DFT results

- monoclinic MgLi2SiSSe3 (space group #8): r²SCAN static dielectric constant ε0 6.8
- monoclinic TaMo5 (space group #10), +1% uniaxial strain parallel to [100]: GGA-PBEsol (remark: doubtful: it relaxed to a cell whose proportions differ from the given one's by over 8%) atomic volume 15.7 A^3/atom
- MoPt2-type VPt2 (space group Immm), +2% biaxial strain in the (001) plane: r²SCAN maximum distance from Pt to its first-shell neighbors 2.782 Å, εzz (z normal to the (001) plane) -1.636 %
- Cu4Zn3Al (space group I4/mmm): LDA E_form -0.15 eV/atom
- orthorhombic Ti5AlMo3Ni3 (space group #35): GGA-PBEsol average DOS within approximately ±0.4 eV of the Fermi level 0.881 states/eV per atom, isotropic shear modulus μ (Hill approximation) 52.68 GPa, VRH Young's modulus 143.7 GPa, highest Gamma-point phonon wavenumber of the calculated cell 325.1 cm^-1, VRH Poisson's ratio 0.363, polycrystalline longitudinal elastic wave velocity vl 5.856 km s⁻¹
- orthorhombic TiMoGe2Si2 (space group #38): r²SCAN theoretical density 6.572 g/cm^3, average nearest-neighbor distance ⟨dNN⟩ 2.663 Å, a-axis length 4.618 Å, cell length b 4.646 Å, c-axis length 8.131 Å, mean bond length between the Ti site and its 10 nearest neighbours 2.683 Å
- trigonal Ga4NP2Sb (space group #156), -2% uniaxial strain parallel to [1-100]: GGA-PBEsol atomic volume 19.5 A^3/atom
- Ag5Al (space group P4/mmm): vdW-DF-C09 atomic volume 16.6 A^3/atom
- CaZrP2O8 (space group C2/m): GGA-PBEsol E_form -2.86 eV/atom
- tetragonal In4GeSb2Te (space group #121): GGA-PBEsol atomic volume 33.5 A^3/atom
- cubic TiCr2 (space group #227), -3% equibiaxial strain in (001): HSE (remark: without LO-TO splitting) highest Γ-point phonon frequency 433 cm^-1
- ScBiO4 (space group P2/c): GGA-PBEsol Debye characteristic temperature from elastic data 431.1 K